{"formula": "polar Pca2₁ phase of Hf0.5Zr0.5O2 with 12.5 cat.% Sc and compensating vacancies on 3.12% of O sites", "case": "(001) thin film, in-plane biaxial strain +2%, one Hf14Zr14Sc4O62 quasirandom supercell, homogeneous ferroelectric switching along the polar/spacer layer-exchange path", "xc": "r2SCAN+rVV10", "remark": "not checked against measurements", "transition-state energy for polarization switching, relative to the initial polar state [meV per formula unit]": 29.1, "energy of the switched state referenced to the as-built state, dopants staying on the same sites [meV per formula unit]": 17.4, "P_s along c (ΔP/2) [μC/cm2]": 37.3}
{"formula": "a 4-atom Co cluster on bare hexagonal La2O3(0001)", "case": "lowest form found, unreacted with the surface", "xc": "r2SCAN+rVV10", "remark": "this method missed its lab check", "binding energy per atom relative to isolated adatoms (positive = bound) [eV]": 1.21, "binding energy of one atom to the rest of the adsorbed cluster, relative to an isolated adatom (positive if bound) [eV]": 1.50, "per-atom atomization energy of the supported cluster, to free atoms and the bare surface [eV]": 2.97, "fragmentation energy into adsorbed clusters of 2 and 2 atoms [eV]": 2.13}
{"formula": "Pt(111), with a quarter layer of O in fcc hollows (2×2)", "case": "C atom (in C5H4N; bonded to H and 2 C; 3.1 Å above the adsorbate-free surface's top heavy atom; one of 2 alike) of reacted pyridine (split into C5H4N (on O and Pt) and H (on Pt)), coverage 0.94 per nm²", "xc": "PBEsol ΔSCF on r2SCAN+rVV10 geometries", "remark": "not checked against measurements; other products may be lower", "core-level C 1s binding-energy shift (relative to C bonded to H and 2 C in gaseous pyridine, the lower in binding energy of 2 such, after adding the adsorbate-free surface's work function) [eV]": -1.06}
{"formula": "Si", "case": "Pt–Bi complex (Pt_Si–Bi_Si), most favourable atomic arrangement for each defect charge", "xc": "r²SCAN", "remark": "the spin is unsure", "lowest eigenvalue of the elastic dipole tensor in charge state +1, with the Fermi level at the VBM (positive for lattice expansion) [eV]": 3.4, "middle eigenvalue of the elastic dipole tensor, charge state +1, E_F at the valence band maximum (positive for lattice expansion) [eV]": 3.4, "largest elastic dipole eigenvalue at charge +1, Fermi energy at the valence-band maximum (positive if the lattice expands) [eV]": 20.2}
{"formula": "polar orthorhombic (Pca21) Hf0.5Zr0.5O2 with Y on 6.25% of the cation sites and P on 6.25% of the cation sites", "case": "stress-free, one quasi-random Hf14Zr14Y2P2O64 cell, single domain, axis 1 the long one and 3 along the polarization as counted from fluorite", "xc": "r2SCAN+rVV10", "remark": "not checked against measurements", "stiffness tensor element c44 [GPa]": 79, "stiffness tensor element c55 [GPa]": 68, "stiffness tensor element c66 [GPa]": 100}
{"formula": "the reaction SiH2I2* → SiHI2* + H* on Si-terminated tetragonal MoSi2(112) precovered with 9.7 CO per nm²", "case": "1.24 nm² cell", "xc": "RPBE//rev-vdW-DF2", "remark": "the surface itself rearranges; the layer rearranges into a lower form than its reference; an adsorbed state may be short-lived; the layer has a lower arrangement that the search missed; counts from the reactant's rearranged layer; the top may be too high, as its layer is in a higher form than the reactant's; may include a further rebuilding of the surface; the reactant is unbound in this method, so this means little", "forward activation barrier from the adsorbed reactant [eV]": 4.52}
{"formula": "amorphous Ga-Zn-O with Ga:Zn = 1:2", "case": "O atom (neighbours Ga at 1.80 Å (which has 4 O), Zn at 1.90 Å (4 O), Zn at 1.98 Å (4 O); 3.23 Å from the defect) at an O vacancy holding one H (charge +1; as H on metal; the missing O was bonded to 2 Ga and 1 Zn; nearest metals Ga at 2.1 Å, Zn at 2.3 Å, Ga at 2.4 Å, Ga at 3.0 Å and Zn at 3.2 Å)", "xc": "HSE06 on r2SCAN geometries", "remark": "such values missed their lab check; a learned potential made the glass; includes a lasting rearrangement of the glass", "¹⁷O NMR quadrupolar coupling parameter C_Q [MHz]": 3.56, "η_Q": 0.54}
{"formula": "gaseous RuH2(CO)3", "case": "name: tricarbonyldihydridoruthenium", "xc": "G0W0@ωB97X-D3(BJ)//ωB97X-D3(BJ)", "remark": "not checked against measurements", "E_B of occupied level 7 (numbered from the HOMO, degenerate levels grouped) [eV]": 15.9, "E_B of occupied level 8 (numbered from the HOMO, degenerate levels grouped) [eV]": 16.3, "E_B of occupied level 9 (numbered from the HOMO, degenerate levels grouped) [eV]": 16.5, "E_B of occupied level 10 (numbered from the HOMO, degenerate levels grouped) [eV]": 16.7, "E_B of occupied level 11 (numbered from the HOMO, degenerate levels grouped) [eV]": 19.2, "E_B of occupied level 12 (numbered from the HOMO, degenerate levels grouped) [eV]": 19.5}
{"formula": "reaction AlH3(N(CH3)3)* → AlH2(N(CH3)3)* + H* on Ir(111) precovered with 1.9 hfac per nm²", "case": "1.61 nm² cell, hfac: hexafluoroacetylacetonate", "xc": "RPBE//rev-vdW-DF2", "remark": "the clean surface's value is doubtful; the clean surface's cell may differ in width", "coverage-induced shift of the transition-state energy from its clean-surface value, both relative to the gas phase [eV]": 0.28}
{"formula": "amorphous In-Zn-O with In:Zn = 1:1", "case": "O atom (bonded to 4 Zn; 2.00 Å from the defect) at an O vacancy (charge +2; the missing O was bonded to 1 In and 2 Zn; nearest metals Zn at 2.0 Å, Zn at 2.1 Å, In at 2.2 Å, Zn at 3.4 Å and Zn at 3.6 Å)", "xc": "r²SCAN", "remark": "not checked against measurements; a learned potential made the glass; without the cell's charged background, about 0.2 eV higher per unit of positive charge; with the core hole its sign may differ", "initial-state contribution to the O 1s binding energy shift from the average over O atoms in the defect-free film [eV]": 0.45, "defect-induced initial-state shift in the O 1s binding energy of the same atom [eV]": 0.46}
{"formula": "stack of α-In2Se3 (fourfold side up), α-In2Se3 (fourfold side down) and α-In2Se3 (fourfold side down) (bottom to top) in AcBbA CaAbC BcCaB stacking", "case": "stacking sequence read from the bottom up, capital letters denote anions", "xc": "optB86b-vdW", "remark": "not checked against measurements; rough, as the gap is nearly or fully closed", "out-of-plane potential difference (top minus bottom, in vacuum) [mV]": -579.9, "out-of-plane polarization P_2D (positive upward) [pC/m]": -5.135}
{"formula": "PtAl", "sg": "P213", "case": "free-standing 1.22 nm thick (100) film, 10 atomic layers, both faces Al/Pt-terminated and cut 0.92 Å above the next Al/Pt layer, with 4.2 N atoms/nm² adsorbed in an ordered layer on the top face, 300 K, current along the less conductive in-plane <100> axis", "xc": "r²SCAN", "remark": "not checked against measurements; the adsorbed layer is unstable against desorbing as molecules", "ballistic conductance per unit width [G₀/nm]": 3.42, "ballistic electrical conductance divided by cross-section area [×10¹⁵ S/m²]": 0.217, "ballistic G/A as a fraction of the bulk value": 1.08, "σ/σ_bulk in the constant relaxation time approximation with τ = τ_bulk": 0.791, "fraction of the adsorbate-free film's ballistic conductance along the same lattice direction": 0.697}
{"formula": "CH3Cl on the (100) surface of rhodium", "xc": "r2SCAN+rVV10//rev-vdW-DF2", "remark": "the same calculation in rev-vdW-DF2 missed its lab check", "adsorption energy (negative values indicate binding) [eV]": -0.81, "formation energy relative to CH4(g), HCl(g) and H2(g) [eV]": 0.14}
{"formula": "reaction Ru(EtCp)(dmpd)* → Ru(EtCp)* + dmpd* on Ru(0001) precovered with 7.5 NH per nm²", "case": "1.59 nm² cell, dmpd: 2,4-dimethylpentadienyl", "xc": "r2SCAN+rVV10//rev-vdW-DF2", "remark": "the same calculation in rev-vdW-DF2 missed its lab check on clean surfaces' barriers; the layer has a lower arrangement that the search missed; DFT didn't follow the whole path; it binds differently on the clean surface; the clean surface's value is doubtful", "coverage-induced shift of the transition-state energy from its clean-surface value, both relative to the gas phase [eV]": 1.77}
{"formula": "polar orthorhombic HfO2", "sg": "Pca2_1", "case": "O–Ti complex (O_i–Ti_Hf), charge -1, spin 1/2, about C1 symmetry, nucleus: Ti with 7 O at 1.86 to 2.44 Å, part of the defect, 2.96 Å from the atom with the most spin", "xc": "DD-PBE0 on HSE06 geometries", "remark": "this charge is never the stable one; the electron may be partly the host's own", "Voronoi atomic spin population ρ [electrons]": -0.015}
{"formula": "ligand redistribution Al(C2H5)2Cl(g) + Zn(C2H5)2(g) → Al(C2H5)3(g) + Zn(C2H5)Cl(g)", "xc": "ωB97X-D3(BJ)", "reaction entropy ΔS_r (298 K, 1 bar) [J/(mol K)]": -6.9, "zero-point energy correction to the reaction enthalpy [kJ mol⁻¹]": -1.2}
{"formula": "initially bare 4H-SiC(11-20) after adsorption of 14.9 H per nm²", "case": "removal of one surface atom as SiH(g), lateral cell area of 1.07 nm²", "xc": "RPBE//r2SCAN+rVV10", "remark": "not checked against measurements; an upper bound", "E_removal (easiest site found, any ligands from the surface) [eV]": 8.16}
{"formula": "OsAl", "sg": "Pm-3m", "case": "Ru diffusion by exchange with a vacancy, substitutional on the Al site, paired with V_Al", "xc": "RPBE on r2SCAN geometries", "remark": "not checked against measurements; in the lowest pair an atom of Os has filled the Al vacancy and left its own site empty", "impurity–vacancy binding energy (positive if attractive) [eV]": 0.80}
{"formula": "hydroxylated α-Al2O3(0001) with a bridging OH density of 15.3 nm⁻²", "case": "band of the rock of CH3 bonded to Si (the 2nd highest in wavenumber of 3 such; 2 modes per cell) at the reacting site before the step O-SiMe3* + AlMe3 → O-AlMe2* + SiMe4 (earlier: SiMe3(NMe2) binds at O-H and loses NMe2 as HNMe2), lateral cell size 1.4 nm²", "xc": "rev-vdW-DF2", "remark": "such values missed their lab check in r2SCAN+rVV10", "intensity-weighted average harmonic wavenumber [cm^-1]": 744}
{"formula": "aqueous Ti-O scission with HF as the etching species (Ti(OH)2F-OTi(OH)3 cluster for TiO2)", "case": "explicit solvation by 3 further H2O, 1 mol dm⁻³ etchant, mechanism in which the metal first coordinates the new ligand", "xc": "r2SCAN-D4/SMD//B3LYP-D4", "remark": "this method missed its lab check; the metal has fewer neighbors than in many solids, so may react far more easily than its film; the metal may hold too few waters; ωB97M-V's barriers on metals are below measured ones; forms with a further bridge, which can be much lower, were left out", "free energy of activation ΔG_act (25 °C, max. rise from reactants or any prior minimum) [kJ mol⁻¹]": 57.7, "log₁₀(k_TST/s⁻¹) per bond (25 °C, [etchant] = 1 M)": 2.7}
{"formula": "Si2H6(ads) → 2 SiH3(ads) on Mo(110) with 3.6 preadsorbed Br atoms per nm²", "case": "simulation cell of 1.12 nm² in the surface plane", "xc": "harmonic transition-state theory on optB88-vdW//rev-vdW-DF2", "remark": "the same calculation in rev-vdW-DF2 missed its lab check on clean surfaces' barriers; an adsorbed state may be short-lived; the barrier may be far too high, as the path may not begin at the reactant's lowest pose; only an estimate, as no saddle converged", "log10 k_b (s⁻¹ per site, unit coverages) at 300 °C": 5.5}
{"formula": "the aqueous conversion of [Ce(C2O4)2(H2O)5] (capped square antiprismatic, singlet, ligand bound by 4 carboxyl O) to [Ce(C2O4)2(H2O)3] (capped trigonal prismatic, singlet, ligand bound by 4 carboxyl O)", "case": "balanced by liquid water; ligand, in any protonation state: oxalate", "xc": "LC-ωPBE-D3(BJ)/SMD//B3LYP-D4 with no outer waters", "remark": "not checked against measurements", "standard Gibbs energy change at 25 °C [kJ mol⁻¹]": -13.0}
{"formula": "gaseous Sn(OEt)4", "case": "name: tetraethoxotin", "xc": "ωB97M-V//ωB97X-D3(BJ)", "O 2p character of the added electron's orbital in the geometry-optimised anion [%]": 33, "Sn 5s character of the added electron's orbital in the geometry-optimised anion [%]": 28, "Sn 5p character of the added electron's orbital in the geometry-optimised anion [%]": 25, "√⟨r²⟩ of the excess-electron orbital at the anion's equilibrium structure [angstrom]": 2.0}
{"formula": "gaseous AlBr3(OMe2)", "case": "name: tribromo(dimethyl ether)aluminium", "xc": "binary-encounter-Bethe (BEB) theory on G0W0 levels//ωB97X-D3(BJ)", "remark": "not checked against measurements", "electron collisional ionisation rate coefficient in a Maxwellian plasma with kT_e = 2 eV [m³/s]": 7.2e-16, "electron collisional ionisation rate coefficient in a Maxwellian plasma with kT_e = 3 eV [m³/s]": 5.9e-15, "electron collisional ionisation rate coefficient in a Maxwellian plasma with kT_e = 5 eV [m³/s]": 3.7e-14, "electron collisional ionisation rate coefficient in a Maxwellian plasma with kT_e = 10 eV [m³/s]": 1.8e-13}
{"formula": "amorphous Ga-Zn-O with Ga:Zn = 5:1", "case": "O atom (neighbours Ga at 1.81 Å (which has 4 O), Zn at 1.96 Å (4 O), Zn at 2.13 Å (6 O)), pristine, quenched model 5, 1 eV broadening, energies calibrated against the measured ZnO peak", "xc": "r2SCAN with a full core hole", "remark": "not checked against measurements; a learned potential made the glass", "cross section at the 1st of 4 maxima in the O K-edge NEXAFS spectrum [Mb]": 0.95, "O K-edge absorption cross section at the 2nd of 4 peaks [Mb]": 0.95, "O K-edge XANES intensity at the top of peak 3 of 4 (as a cross section) [Mb]": 0.57, "σ_peak (O K-edge, peak 4 of 4) [Mb]": 0.37}
{"formula": "gas-phase ion-pair formation e⁻ + AlMe2(NHtBu) → AlMe2⁻ + NHtBu⁺ (rearranged) + e⁻", "xc": "CCSD(T)//ωB97X-D3(BJ)", "remark": "not checked against measurements", "thermochemical threshold E_th(0 K) [eV]": 8.49}
{"formula": "amorphous In-Ga-Zn oxide (In:Ga:Zn = 5:1:3)", "case": "Zn atom (neighbours O at 1.98, 2.02 and 2.04 Å; H at 1.70 Å; nearest metal Zn at 2.92 Å; 1.7 Å from the defect) at an O vacancy holding one H (charge +1; as H on metal; the missing O was bonded to 2 In and 2 Zn; nearest metals In at 1.9 Å, Zn at 2.0 Å, Zn at 2.4 Å, In at 2.6 Å and Ga at 3.5 Å)", "xc": "r²SCAN", "remark": "such values missed their lab check; a learned potential made the glass", "QCC C_Q for Zn-67 [MHz]": -14.2, "η_Q": 0.49}
{"formula": "Al7BN8", "sg": "Cm", "case": "Al-site Nb (Nb_Al), ordered alloy, Wyckoff position 4b, coordinated by 4 N at an average distance of 1.90 Å", "xc": "DD-RSH-CAM", "remark": "a charge may not be stable; the carriers may be the host's own", "lower limit of the stable charge states [e]": -4}
{"formula": "the aqueous cleavage of the Si-H bond of Si(CH3)3-H (a cluster model of hydrogen-rich SiC or SiCO) by HF", "case": "3 further explicit waters, etchant at 1 mol/L, direct path with no adduct", "xc": "ωB97M-V/SMD//B3LYP-D4", "remark": "this method missed its lab check", "gas-phase ΔE_el part of the activation Gibbs energy at 25 °C [kJ mol⁻¹]": 119.9, "continuum solvation contribution to ΔG‡ at 25 °C [kJ mol⁻¹]": -43.8, "ZPE correction to the activation free energy at 25 °C [kJ mol⁻¹]": 0.7, "thermal enthalpy correction to ΔG‡ (excluding ZPE) at 25 °C [kJ mol⁻¹]": -1.7, "contribution of the entropy of activation to ΔG‡ at 25 °C (−TΔS‡) [kJ mol⁻¹]": 52.4}
{"formula": "h-BN", "sg": "P63/mmc", "case": "O on N's site next to O on N's site, at the measured lattice, charge 0, C1 symmetry", "xc": "GGA-PBEsol", "mean O–B distance over 2 neighbors of the defect O with the longer nearest-B distance [angstrom]": 1.386, "mean O–B distance over 2 neighbors of the defect O with the shorter nearest-B distance [angstrom]": 1.392}
{"formula": "transfer of one hydrogen atom from SiH2Cl2* to the surface, leaving SiHCl2*, on Cl-modified CoSi(100) (Co/Si-terminated, 8.5 preadsorbed Cl/nm²)", "case": "simulation cell of 1.17 nm² in the surface plane", "xc": "harmonic transition-state theory on rev-vdW-DF2", "remark": "this method missed its lab check on clean surfaces' barriers; the surface itself rearranges; getting through the layer probably has a higher barrier", "log10 γ (reaction probability per gas-phase collision with the surface, no blocking by the layer, 300 °C)": -9.1}
{"formula": "freestanding (001)-oriented ZrO2 thin film 6 cation layers thick, cut from the ferroelectric orthorhombic Pca2_1 phase", "case": "P ∥ c, 1×2 supercell of area 53 Å², 2 OH⁻/H⁺ adsorbate pairs on the +/− polar faces, 2 Dy on Zr sites plus 1 V_O, dopants in the first cation layer at the − face", "xc": "LDA on r2SCAN+rVV10 geometries", "remark": "not checked against measurements", "solution energy per Dy, taking up bixbyite Dy2O3 and giving off monoclinic ZrO2 [eV per Dy]": -0.510}